Simulation summary

[r2SCAN] Ti2N [P42/mnm, #136], interstitial Ga: magnetic moment of Ga = 0 μB, relaxation volume = 13.3 Å³, shortest Ga-Ti distance = 2.30 Å, shortest Ga-N distance = 2.68 Å